DFT results

monoclinic ordered Si$_{1.5}$Ge$_{1.5}$N$_4$ (#5) was studied in DFT (PBEsol), where its mean interatomic distance between germanium and its 4 nearest neighbouring atoms equals 1.845 Å and its mean interatomic distance between silicon and its 4 nearest neighbouring atoms equals 1.749 Å.
monoclinic ordered ZrGe$_{0.5}$Si$_{1.5}$N$_4$ (#6) was studied in DFT (PBEsol), where its mean interatomic distance between germanium and its 4 nearest neighbouring atoms equals 1.843 Å and its mean interatomic distance between zirconium and its 4 nearest neighbouring atoms equals 2.053 Å.
Within DFT (PBE), monoclinic Sn$_2$Ge$_2$CSi$_7$ (#8) is found to have a mean interatomic distance between germanium and its 4 nearest neighbouring atoms of 2.509 Å and a mean interatomic distance between carbon and its 4 nearest neighbouring atoms of 2.067 Å.
Within DFT (r2SCAN), monoclinic TiHg$_4$GeSe$_8$ (#5) is found to have a mean interatomic distance between germanium and its 4 nearest neighbouring atoms of 2.385 Å and a mean interatomic distance between titanium and its 4 nearest neighbouring atoms of 2.406 Å.